| Compound | System | Method | Average length of the bonds undergoing the stretching vibration [Å] | Cartesian interatomic force constant along the bond [eV/Å²] |
|---|---|---|---|---|
| OH-terminated α-cristobalite SiO2(101) with 4.9 single Si-OH groups per nm² | band of the O-H stretch of OH bonded to Hf (the 3rd highest in wavenumber of 3 such; one mode per cell) at the reacting site before the step Hf-O-H* + Ti(OMe)4 → Hf-O-Ti(OMe)3* + MeOH (earlier: HfCl4 binds at O-H and loses Cl as HCl, then H2O replaces the grafted group's Cl with OH, releasing HCl (three times)), simulation cell of 1.6 nm² | r2SCAN+rVV10 | 0.962 | 49.6 |